Simulation summary

We ran HSE06 on r²SCAN geometries on an In atom (neighbours O at 2.08, 2.13, 2.22 and 2.22 Å; H at 1.84 Å; nearest metal Zn at 2.97 Å; 1.84 Å from the defect) at an O vacancy holding one H (charge +1; as H on metal; the missing O was bonded to 4 In; nearest metals In at 2.0 Å, In at 2.2 Å, In at 2.8 Å, In at 3.0 Å and In at 3.6 Å) in amorphous In-Zn-O with In:Zn = 5:1 (remark: such values missed their lab check, which had only other elements; a learned potential made the glass) and found that its quadrupole coupling C_Q of ¹¹⁵In is -162 MHz and its field-gradient asymmetry η is 0.48.

When an adlayer of dmap on Cu(111) (1.41 nm² cell, dmap: 1-dimethylamino-2-propoxide) is calculated with rev-vdW-DF2 (remark: not checked against measurements; the surface itself rearranges; a forced packing, past saturation), the mean formation energy per adsorbate (5.7 per nm², against CH4(g), H2O(g), NH3(g) and H2(g)) is 5.55 eV.

When dissociative electron ionisation of isolated Fe(CO)₄(NH₃) (products: Fe(CO)₄, NH₃⁺, 2 e⁻) is calculated with r²SCAN-D4//ωB97X-D3(BJ) (remark: not checked against measurements; the double hybrid and the other functionals disagree; a ground state's spin is unsure), the thermochemical threshold energy at 0 K is 11.07 eV.

We ran PBE0-D3(BJ)/SMD//B3LYP-D4 with 12 explicit outer waters on the ionization equilibrium C₆H₅NO₂ ⇌ H⁺ + C₆H₄NO₂⁻ (aqueous) (ligand, in any protonation state: picolinate) (remark: the method's mean absolute error on like measurements is 1.6 log units) and found that its pKa at 25 °C is 4.5.

When gaseous ZrS (name: zirconium monosulfide) is calculated with r²SCAN-D4//ωB97X-D3(BJ) (remark: not checked against measurements; a ground state's spin is unsure), the adiabatic ionization energy is 6.91 eV, the vertical electron affinity is 1.20 eV and the adiabatic electron affinity is 1.30 eV.

We ran transition-state theory on r²SCAN+rVV10 on the reaction N-H* + Hf(MeCp)2Me(OMe) → N-Hf(MeCp)2(OMe)* + CH4 (first ligand exchange) on β-Si3N4(0001) with 6.0 NH2 and 6.0 NH per nm² (1.50 nm² cell) (remark: this method missed its lab check on barriers) and found that its log10 of the rate constant of crossing the barrier in s⁻¹ (from the adsorbed state, 100 °C) is -7.1, its log10 of the rate constant of crossing the barrier in s⁻¹ (from the adsorbed state, 200 °C) is -3.0, its log10 of the rate constant of crossing the barrier in s⁻¹ (from the adsorbed state, 300 °C) is -0.3 and its log10 of the rate constant of crossing the barrier in s⁻¹ (from the adsorbed state, 400 °C) is 1.6.

When the aqueous cleavage of the Si-N bond of Si(NHSiH3)2F-NHSiH3 (a cluster model of silicon nitride) by H2PO4⁻ (3 further explicit waters, etchant at 1 mol/L, associative path) is calculated with r²SCAN-D4/SMD//B3LYP-D4 (remark: this method missed its lab check; ωB97M-V's Si-N barriers are far below those from measured etch rates), the Gibbs energy barrier at 25 °C (largest rise from the reactants or any minimum reached first) is 35.1 kJ/mol and the log10 of the Eyring rate per bond in s⁻¹ (25 °C, 1 mol/L of etchant) is 6.6.

When subsurface interstitial B under the Si-terminated C54-TiSi2(111) surface (axes a < b < c, 1.5 B atoms/nm², most stable site 2.15 to 4.3 Å deep) is calculated with r²SCAN+rVV10 on rescaled rev-vdW-DF2 geometries (remark: the same calculation in rev-vdW-DF2 missed its lab check on pure metals; the clean surface is partly reconstructed), the absorption energy (B taken from gaseous BH3 minus 3/2 H2, negative if exothermic) is -0.15 eV and the energy relative to B on the surface is 0.46 eV.